Computed values

r2SCAN+rVV10 run on α-cristobalite SiO2(101) with 4.9 single silanols per nm², band of the bend of OH bonded to Si (the 2nd highest in wavenumber of 3 such; 2 modes per cell) at the reacting site after the step Si-O-H* + HfCl4 → Si-O-HfCl3* + HCl (earlier: SiCl4 binds at O-H and loses Cl as HCl, then H2O replaces the grafted group's Cl with OH, releasing HCl (three times)), 1.6 nm² cell (remark: not checked against measurements; the product may have lower forms) finished: IR intensity per cell from the dynamic dipole normal to the surface = 45 km/mol
r2SCAN ΔSCF on r2SCAN+rVV10 geometries run on adsorbate-free Ge(100) with buckled Ge-Ge dimers in a p(2×2) arrangement, N atom (in C8H24N4Ta; bonded to 2 C and Ta; N-C 1.44 to 1.46 Å, N-Ta 2.00 Å; one of 3 alike) of reacted Ta(NMe2)5 (split into C8H24N4Ta (on Ge) and C2H6N (on Ge)), at a coverage of 0.78/nm² (remark: not checked against measurements; other products may be lower) finished: N 1s binding energy shift with respect to N bonded to 2 C and Ta in gaseous pentakis(dimethylamido)tantalum, average of 5 such atoms = 0.18 eV, ΔBE_initial(N 1s) vs. N bonded to 2 C and Ta in gas-phase Ta(NMe2)5, 5-atom mean = 1.73 eV, screening contribution to the N 1s binding-energy shift relative to N bonded to 2 C and Ta in pentakis(dimethylamido)tantalum vapour, averaged over 5 such atoms = -1.55 eV
r2SCAN run on Si at the Σ27 (115)[1-10] symmetric tilt grain boundary in fcc Cu, one solute atom per 1.00 nm² (remark: only its sign was checked against measurements) finished: change in ideal work of separation per segregant atom, Rice-Wang thermodynamic model, segregant at its most favourable site on either fracture surface (negative if embrittling) = -0.28 eV, work of separation with solute minus that without, per area (solute at the most stable site of either fracture surface) = -0.05 J/m2
PBEsol ΔSCF on r2SCAN+rVV10 geometries run on amorphous HfO2 with 6.7 F per nm², C atom (bonded to 3 H and N; one of 4 alike) of intact adsorbed SiMe2(NMe2)2, coverage 0.84 per nm² (remark: its lab check passed, but had no case like this; one small patch, and a learned potential made the glass; the surface is metastable, as it has a lower form) finished: BE(C 1s) relative to E_vac of the surface prior to adsorption (single-line experimental calibration) = 291.65 eV
r2SCAN+rVV10 run on isolated gold adatom on the (110) surface of tantalum subjected to 1.5% tensile biaxial strain finished: nearest Ta neighbor distance in the transition-state geometry of the most favorable hop = 2.63 angstrom, adatom height at the transition state of the easiest hop, relative to the clean surface's outermost atom = 2.10 angstrom, q_Bader at the saddle point of the easiest hop = -0.73 e, magnitude of the adatom's Hirshfeld magnetic moment (spin only) at the easiest hop's transition state = 0.00 μ_B
B3LYP-D4/C-PCM run on Ge(OH)₃-SiH₃ (SiGe cluster model), second transition state of Ge-Si bond cleavage by HF₂⁻ with NH₄⁺ in aqueous solution, 3 further explicit waters, etchant at 1 mol/L, its parts already together, associative path; at this point: Ge-Si breaks and 2 H transfers finished: distance between the central Ge and the leaving Si = 3.638 angstrom, unsigned wavenumber of the imaginary mode = 75 cm-1
HSE06 run on zinc-blende gallium phosphide, Cu-for-Ga substitution, N↑ − N↓ equivalent to 2 μB at q = 0 and 1 μB at q = -1 finished: offset ΔQ of the potential energy curve minima for charge states 0 and -1 = 1.60 amu^½ Å, max. atomic displacement, 0/-1 = 0.07 angstrom
HSE06 run on 2H-aluminum nitride, Ga-Zn pair (Ga_Al–Zn_Al), charge 0, spin 1/2, about Cs symmetry, nucleus: Al with 4 N at 1.89 to 1.90 Å, 2.89 Å from the atom with the most spin (remark: the isotropic part lacks core polarization) finished: smallest-magnitude principal component of A(²⁷Al) = 5.95 MHz, aluminum-27 A-tensor principal value ranked second by magnitude = 5.96 MHz, largest-magnitude principal component of A(²⁷Al) = 7.12 MHz
r2SCAN+rVV10 run on isolated Os atom adsorbed on the clean α-Al₂O₃(0001) surface finished: nearest O neighbor distance in the transition-state geometry of the most favorable hop = 2.33 angstrom, adatom height at the transition state of the easiest hop, relative to the clean surface's outermost atom = 1.78 angstrom, q_Bader at the saddle point of the easiest hop = -0.03 e, magnitude of the adatom's Hirshfeld magnetic moment (spin only) at the easiest hop's transition state = 3.75 μ_B
PW6B95-D3(BJ)//ωB97X-D3(BJ) run on the gas-phase protolysis AlH(CH3CH(CH3)O)(CH3) + H2 → AlH2(CH3CH(CH3)O) + CH4 finished: 298 K reaction enthalpy = -11.7 kJ/mol
r2SCAN+rVV10 run on amorphous GeSe2, reaction Se-Se + H2S → Se-SH + H-Se of one molecule with one Se-Se bond, at one 2.34 Å bond picked for a low transition state and for a low product, with the attacked Se bonded to 1 Se and 1 Ge, and the leaving Se to 1 Se and 1 Ge at an angle of 101° to the bond, at the transition state (remark: a learned potential made the glass; other bonds change too; a higher saddle may lie on the way) finished: Bader atomic charge Q of the attacked selenium centre = -0.05 e, q_Bader(leaving Se) = -0.60 e, partial charge (Bader) on the molecule's S = -0.07 e, net Bader charge on the transferring H = 0.02 e
HISS run on C on O's site with added H near the interface of amorphous HfO2 on amorphous InGa3Zn2O8, 1.9 Å into the amorphous InGa3Zn2O8 from interface 1 (remark: one site in one model; a metastable level in HSE06; the passivant doesn't stay bonded at the defect; includes a wider rearrangement of the stack; the same calculation in HSE06 missed its lab check) finished: defect level (+2/+1) above EV of a-InGa₃Zn₂O₈ = 2.37 eV
r2SCAN ΔSCF on r2SCAN+rVV10 geometries run on pristine anatase TiO₂(101), Al atom (bonded to 3 C, and to O of the surface) of intact adsorbed AlMe3, at a coverage of 0.86/nm² (remark: its lab check passed, but had no case like this; its calibration, in a metal, may not carry over) finished: BE(Al 2p3/2) relative to E_vac of the surface prior to adsorption (single-line experimental calibration) = 77.78 eV
PBEsol on rescaled r2SCAN geometries run on excess carbon atom in a-Ru₇₂B₂₈, averaged over cells, excluding ZPE (remark: not checked against measurements; a site's energy may be too low, if the glass itself settled; a most stable site has a host atom moved to another place, and a lower one may have been missed; a learned potential made the glass) finished: per-atom solution energy at the ground-state site, relative to diamond = 0.19 eV
transition-state theory on ωB97M(2)//PBE0-D3(BJ) run on gas-phase reaction SiH2(NEt2)2 + HF → SiH2F(NEt2) + HNEt2 (remark: not checked against measurements; the reactants first form a complex; the barrier from the reactants' complex may be much higher) finished: log10 of the reaction frequency per molecule (s⁻¹) in 100 Pa of co-reactant at 200 °C = 1.4, log10 of the reaction frequency per molecule (s⁻¹) in 100 Pa of co-reactant at 300 °C = 1.5, log10 of the reaction frequency per molecule (s⁻¹) in 100 Pa of co-reactant at 400 °C = 1.5
PBEsol on r2SCAN geometries run on an extra P atom in amorphous Ta50N32O18, relaxed from the largest voids, mean over sites (remark: the same calculation in r2SCAN missed its lab check; a learned potential made the glass; a lower path may be missing; the glass settled further at some sites; single hops understate the barrier to diffusion) finished: minimum single-hop barrier = 1.60 eV, solution energy at the transition state of the lowest-barrier hop (bulk P reference) = 0.58 eV
r2SCAN ΔSCF run on rhombohedral LaAlO3 (R-3c), Ca on La's site next to interstitial H, charge 0, atom: Ca with 1 H at 2.26 Å, 11 O at 2.42 to 2.98 Å and 2 Al at 3.05 to 3.06 Å, part of the defect (remark: such values missed their lab check, which had only other elements) finished: Ca 2p XPS chemical shift vs. Ca on the La site (q = -1) = -0.08 eV, initial-state contribution to the Ca 2p core-level shift relative to substitutional Ca on the La site in charge state -1 = -0.03 eV, final-state component of the Ca 2p CLS (vs. Ca_La with q = -1) = -0.05 eV
HSE06 ΔSCF on r2SCAN+rVV10 geometries run on ZnO(101̄0) (wurtzite), fluorinated, 11.9 F per square nanometre, surface Zn atom (bonded to 2 O and F, and to Cl of the adsorbate; 1.2 Å below the adsorbate-free surface's top heavy atom) beside reacted SiH2Cl2 (split into ClFH2Si (with F from the slab, with no bond to the surface) and Cl (on Zn)), at a coverage of 0.75/nm² (remark: its lab check passed, but had no case like this; the surface is metastable, as it has a lower form; its calibration, in a metal, may not carry over; other products may be lower) finished: BE(Zn 2p3/2) relative to E_vac of the surface prior to adsorption (single-line experimental calibration) = 1028.46 eV
ωB97M-V without VV10//ωB97X-D3(BJ) run on gaseous SeCl(NHtBu), name: (tert-butylamido)chloroselenium (remark: not checked against measurements) finished: orientationally averaged static electronic polarizability = 15.4 Å³
r2SCAN run on RuAl (ruthenium aluminide) (Pm3̄m), Bi solute, element-rich limits at μi = μi(pure element) or where a vacancy formation energy reaches zero, other compounds neglected (remark: this method missed its lab check; this route is in doubt) finished: activation energy for Al-vacancy-mediated diffusion at equilibrium under Ru-rich conditions, referenced to the most stable site = 5.38 eV, Al-rich equilibrium activation enthalpy of diffusion via V_Al, with its most stable site as the zero of energy = 8.57 eV
harmonic transition-state theory on optB88-vdW//rev-vdW-DF2 run on reaction HCOOH* → HCO* + OH* on Ru(0001) precovered with 1.3 hfac per nm², 1.59 nm² cell, hfac: hexafluoroacetylacetonate (remark: the same calculation in rev-vdW-DF2 missed its lab check on clean surfaces' barriers) finished: common logarithm of the rate constant of the back reaction in s⁻¹ per site, at 300 °C and unit coverages = 5.4
r2SCAN run on h-BN (P63/mmc), N on B's site next to O on N's site, at the measured lattice, charge +1 (remark: such values missed their lab check, which had only other elements) finished: initial-state EB(defective) − EB(pristine) for B 1s, averaged over 2 atoms 1.9 Å from the defect center = 1.50 eV, initial-state ΔBE(B 1s) vs. defect-free crystal (single atom at r = 2.5 Å from defect center) = 1.93 eV, initial-state ΔBE(B 1s) vs. defect-free crystal (single atom at r = 2.6 Å from defect center) = 1.89 eV, initial-state EB(defective) − EB(pristine) for B 1s, averaged over 2 atoms 3.3 Å from the defect center = 1.43 eV, initial-state ΔBE(B 1s) vs. defect-free crystal (single atom at r = 3.4 Å from defect center) = 0.51 eV, initial-state ΔBE(B 1s) vs. defect-free crystal (single atom at r = 3.6 Å from defect center) = 0.62 eV
ωB97M-V//ωB97X-D3(BJ) run on intermediate of the gas-phase ligand exchange Hf(N(CH3)2)3Cp + AlCl3 → Hf(N(CH3)2)2CpCl + Al(N(CH3)2)Cl2, on the singlet surface but off the reaction path, with the old bonds as well as the new (remark: not checked against measurements) finished: enthalpy minus the summed enthalpies of the isolated reactants, all at 298 K = -196.1 kJ/mol
r2SCAN with semicore states run on In-Ga-Zn oxide (amorphous, 3:1:1 metal atomic ratio), O atom (bonded to 3 In and 1 Ga at 1.89 to 2.27 Å), quenched, defect-free, sample ID 5 (remark: such values missed their lab check; a learned potential made the glass; the sign means little, as η is near 1) finished: C_Q (e²qQ/h) of ¹⁷O = -3.20 MHz